ordered Al0.5Ga0.5As [P3m1] by GFN1-xTB (tight binding) -> volume 22.8 Å³/atom
FeNi2 [P2/m] by EAM (force field) (remark: without LO-TO splitting) -> top optical phonon 466 cm-1
RhCu2(001) surface [I4/mmm], 16.4 Å film by DFT-PBEsol -> work function 4.38 eV
SnPbSe2 [P4/mmm] by DFT (r2SCAN) -> density 7.077 g/cm³, mean distance to the nearest neighbour 3.049 Å, mean distance from Pb to its 6 nearest neighbours 3.050 Å, mean distance from Sn to its 6 nearest neighbours 3.050 Å
BiSbSeTe2 [C2/m], nanosheet, 3 layers by PBE+D3(BJ) -> mean electron mass 0.08 m_e
FeNiCu(11-20) surface [P3m1], 3.7 Å film by EAM (force field) -> surface energy 1.84 J/m2
MoSSe [P3m1], nanosheet, 3 layers by PET-OMat-S+D3(BJ) (machine-learned potential) -> cleavage energy 0.58 J/m2
LiSbTe2 [P-421m], (100) surface, 3.7 Å film by DFT (r2SCAN) (remark: doubtful: it includes the strain energy of another functional's geometry) -> surface energy 0.37 J/m2
D023 zirconium trialuminide(100) surface, 8.0 Å film by DFT (r2SCAN) (remark: doubtful: it includes the strain energy of another functional's geometry) -> surface energy 1.82 J/m2
ordered HgS0.8Se0.2(100) surface [I-4m2], 6.3 Å film by MACE-MPA-0+D3(BJ) (machine-learned potential) -> surface energy 0.37 J/m2
SnPtS2Se2 [C2/m] by PBE+D3(BJ) -> volume 22.5 Å³/atom
CuPt-ordered In0.5Ga0.5Sb, neutral V_Ga center, 28-atom cell by revPBE+D3(BJ) -> calculated gap between filled and empty levels 0.000 eV
Ta2WMoSi8 [Cmm2], Nb_Ta center (site 1 of 2), 25% Nb by DFT (LDA) -> density of states within about 0.4 eV of the Fermi level 0.252 states/eV per atom
W2MoS6 [Cm], sheet, 1 layer by r2SCAN+D3(BJ) -> ionization energy 5.98 eV
Mg3Zn2CdS3Se3 [Cm] by DFT-PBE -> energy of formation -0.99 eV/atom
Cd2PCl(11-20) surface [P3m1], 6.5 Å film by DFT-PBEsol -> surface energy 0.27 J/m2